Calculated properties

At the r2SCAN meta-GGA level, Rb2NiSn2O6 [C2221] shows a calculated Eg sampled on the k-grid (possibly larger than the full-zone gap, set to 0 when less than 0.1 eV) of 0.28 eV.
At the PBE+U level, V₃AuO₈ [P2₁/m, monoclinic] shows a calculated Eg sampled on the k-grid (possibly larger than the full-zone gap, set to 0 when less than 0.1 eV) of 0.49 eV.
At the r2SCAN meta-GGA level, VCsSe₂O₆ [Cc, monoclinic] shows a calculated Eg sampled on the k-grid (possibly larger than the full-zone gap, set to 0 when less than 0.1 eV) of 0.70 eV.
At the PBE+U level, ordered K₀.₂₅Li₀.₇₅FeF₃ [Pm, monoclinic] shows a calculated Eg sampled on the k-grid (possibly larger than the full-zone gap, set to 0 when less than 0.1 eV) of 3.59 eV.
According to PBE+U, KPdFeF5 [Imma] has a calculated Eg sampled on the k-grid (possibly larger than the full-zone gap, set to 0 when less than 0.1 eV) of 0.48 eV.
At the PBE+U level, Cr₂Ti₇K₂O₁₉ [C2/m, monoclinic] shows a calculated Eg sampled on the k-grid (possibly larger than the full-zone gap, set to 0 when less than 0.1 eV) of 0.59 eV.
According to GGA-PBE, IrMnGe [Pnma, orthorhombic] has a calculated Eg sampled on the k-grid (possibly larger than the full-zone gap, set to 0 when less than 0.1 eV) of 0.00 eV.
At the PBE+U level, Pt₃GdCa₂As₃ [I4₁md, tetragonal] shows a calculated Eg sampled on the k-grid (possibly larger than the full-zone gap, set to 0 when less than 0.1 eV) of 0.00 eV.
According to r2SCAN meta-GGA, Cr₂Co₂Ba₄O₉ [Fmm2, orthorhombic] has a calculated Eg sampled on the k-grid (possibly larger than the full-zone gap, set to 0 when less than 0.1 eV) of 1.31 eV.
According to PBE+U, ZrNi₃Rb₂F₁₂ [R3̄m, rhombohedral] has a calculated Eg sampled on the k-grid (possibly larger than the full-zone gap, set to 0 when less than 0.1 eV) of 4.33 eV.
At the r2SCAN meta-GGA level, ordered Cs₀.₅Na₃.₅FeO₃ [C2/m, monoclinic] shows a calculated Eg sampled on the k-grid (possibly larger than the full-zone gap, set to 0 when less than 0.1 eV) of 0.58 eV.
According to r2SCAN meta-GGA, MnCoCuF₆ [P3̄1c, trigonal] has a calculated Eg sampled on the k-grid (possibly larger than the full-zone gap, set to 0 when less than 0.1 eV) of 0.00 eV.